Calculated properties

| formula | space group | case | method | result |
|---|---|---|---|---|
| Al2GeO5 | P-1 | - | HSE06 | computed smallest valence-to-conduction band separation at the same k-point 6.03 eV; computed energy gap including spin-orbit interaction 6.03 eV |
| rhombohedral LaAlO3 | R-3c, rhombohedral | ion: H, by: interstitial, directions: 1 | r2SCAN (on a learned potential's structures, which DFT didn't relax again where its forces were small, with any size correction from that potential's own relaxations) | Em (H_i, lowest-barrier path) 0.25 eV |
| cubic Li3La3W2O12 | Ia-3d, cubic | - | r²SCAN | ΔHf -3.0 eV/atom |
| orthorhombic HfV3C | Pnma, orthorhombic | - | r²SCAN | ρ_calc 8.89 g/cc; decomposition energy ΔEd (compound minus competing phases) 100 meV atom⁻¹; cohesive energy 5.94 eV/atom; density of states at the Fermi level 0.76 per eV per atom |
| tetragonal Sc5Ag2Sb | I4/mcm, tetragonal | - | r2SCAN+rVV10 | magnetic moment 0.0 μ_B/atom |
| tetragonal NbRu | - | - | r²SCAN | ΔHf -0.2 eV/atom |
| orthorhombic Sc2SeS2 | Immm, orthorhombic | P-for-S substitution | the study of a defect (r2SCAN, along one configuration coordinate) | Huang-Rhys factor of the defect 13.5; room-temperature spectral width of the acceptor emission 0.39 eV |
| hexagonal CaW4Ru45Os6 | P-6m2, hexagonal | - | r²SCAN | ρ_calc 13.84 g/cc; decomposition energy ΔEd (compound minus competing phases) 48 meV atom⁻¹; density of states at the Fermi level 0.83 per eV per atom |
| LiTiV2F15 | R3c | - | r2SCAN+U+rVV10 | magnetic moment 0.0 μ_B/atom |
| tetragonal Eu3GaO | P4/mbm, tetragonal | (001) face | r²SCAN | specific surface energy 0.7 J m-2 |
| tetragonal CaPdAs | I41md, tetragonal | (116) face | RPBE | H adsorption energy (RPBE) -0.06 eV |
| PtZnAl4As4 | I-4 | - | r²SCAN | magnetic moment 0.0 μ_B/atom |